Computed values

r2SCAN run on olivine Lu2ZnS4 finished: shear modulus G = 34.7 GPa, elastic modulus = 90.0 GPa, ν = 0.30, crystallographic density D_x = 5.68 g/cm3, bulk modulus (K) = 74.1 GPa, universal elastic anisotropy index = 0.03
r2SCAN run on Mn-Au compound Mn3Au5 [P4/mmm] finished: shear modulus G = 34.0 GPa, elastic modulus = 93.7 GPa, ν = 0.38, crystallographic density D_x = 14.3 g/cm3, bulk modulus (K) = 129 GPa, universal elastic anisotropy index = 6.9
r2SCAN run on PdSiSb [P2_1/c] finished: shear modulus G = 56.0 GPa, elastic modulus = 144 GPa, ν = 0.28, crystallographic density D_x = 7.24 g/cm3, bulk modulus (K) = 107 GPa, universal elastic anisotropy index = 1.5
r2SCAN run on Zr-V-Mo compound ZrV4Mo [F-43m] finished: shear modulus G = 23.7 GPa, elastic modulus = 68.2 GPa, ν = 0.44, crystallographic density D_x = 7.10 g/cm3, bulk modulus (K) = 183 GPa, universal elastic anisotropy index = 0.45
r2SCAN run on Ca-Ga-Al compound CaGa2Al [Pnma] finished: shear modulus G = 41.2 GPa, elastic modulus = 100 GPa, ν = 0.22, crystallographic density D_x = 4.07 g/cm3, bulk modulus (K) = 59.4 GPa, universal elastic anisotropy index = 0.27
r2SCAN run on vanadium molybdenum nitride (VMoN2) [P6_3/mmc] finished: shear modulus G = 216 GPa, elastic modulus = 522 GPa, ν = 0.21, crystallographic density D_x = 7.64 g/cm3, bulk modulus (K) = 295 GPa, universal elastic anisotropy index = 0.07
r²SCAN+rVV10 run on HfTaSe4 [C2/m] finished: shear modulus G = 28.5 GPa, elastic modulus = 69.0 GPa, ν = 0.21, crystallographic density D_x = 7.96 g/cm3, bulk modulus (K) = 33.2 GPa, universal elastic anisotropy index = 3.2
r2SCAN run on VNi4Pt3 [I4/mmm] finished: shear modulus G = 99.8 GPa, elastic modulus = 261 GPa, ν = 0.31, crystallographic density D_x = 14.3 g/cm3, bulk modulus (K) = 225 GPa, universal elastic anisotropy index = 0.70